Computed values

intermetallic SrMg3Hg [P4/nmm]
functional: DFT (PBEsol)
calculated density: 4.59 g/cm3
Fermi-level density of states: 0.45 per eV per atom

Ta2BCl2 [P-3m1]
functional: DFT (r2SCAN)
calculated density: 8.25 g/cm3
energy above the convex hull of competing phases: 52 meV/atom
atomization energy per atom: 6.11 eV atom⁻¹
Fermi-level density of states: 0.18 per eV per atom

Rb2WO3(TeO3) [R3m]
functional: DFT (r2SCAN)
net magnetization: 0.00 Bohr magnetons per atom

Ba2AsBr [R-3m]
functional: r2SCAN+rVV10
mean refractive index change per unit pressure: 36.07 10⁻³ per GPa
largest stress-optical coefficient: 14.68 per TPa
highest AO figure of merit for longitudinal acoustic waves: 81.4 10⁻¹⁵ s³/kg
largest Brillouin scattering figure of merit n⁷p²/ρv: 1079.7 10⁻⁹ m² s/kg

LaNi2Sb2 (lanthanum nickel antimonide) [P4/nmm]
functional: DFT (r2SCAN)
formation energy per atom: -0.74 eV atom⁻¹

TlIn(BO3)2 [R-3]
functional: hybrid DFT (HSE06)
theoretical smallest direct gap: 3.89 eV
calculated density: 6.63 g/cm3
energy above the convex hull of competing phases: -1 meV/atom

YMgCBr [P-3m1]
functional: HSE06+D3
net magnetization: 0.00 Bohr magnetons per atom

YThS2 (yttrium thorium sulfide) [R-3m]
functional: DFT (PBEsol)
electron-phonon resistivity at 300 K: 12.0 micro-ohm cm

intermetallic LaRh6Be4 [P-6m2]
functional: DFT (r2SCAN)
calculated density: 9.02 g/cm3
energy above the convex hull of competing phases: 216 meV/atom
atomization energy per atom: 5.15 eV atom⁻¹
Fermi-level density of states: 0.82 per eV per atom

ordered AgAlTe1.5S0.5 [C2]
functional: hybrid DFT (HSE06)
theoretical smallest direct gap: 2.16 eV

BaPtGe2 (barium platinum germanide) [Cmcm]
functional: PBEsol with the coupling to phonons
Sommerfeld coefficient: 7.84 mJ/(mol K²)

Na2PtI6 (sodium platinum iodide) [P-31m]
functional: r2SCAN+rVV10
formation energy per atom: -0.71 eV atom⁻¹

Li2ZnF4 [C2/m]
functional: r2SCAN+rVV10
formation energy per atom: -2.92 eV atom⁻¹

barium metaniobate [P-3c1]
functional: DFT (r2SCAN)
net magnetization: 0.00 Bohr magnetons per atom

Ca2Tl8N (calcium thallium nitride) [P-3m1]
functional: r2SCAN+rVV10
calculated density: 9.87 g/cm3
energy above the convex hull of competing phases: 17 meV/atom
atomization energy per atom: 2.85 eV atom⁻¹
Fermi-level density of states: 0.36 per eV per atom

thallous selenite [C2/m]
functional: r2SCAN+rVV10
electron DOS mass: 0.63 mₑ
lightest principal electron mass: 0.33 mₑ
maximum directional electron effective mass: 1.29 mₑ
interband spacing to the next-higher band at the electron band edge: 0.33 eV
m*_DOS,h: 2.21 mₑ
minimum eigenvalue of the hole effective-mass tensor: 0.72 mₑ